Calculated properties

Pd5Pt5V2 (C2/m)
functional: r2SCAN
maximum ρλ over the transport axes: 22.5 ×10⁻¹⁶ Ω m²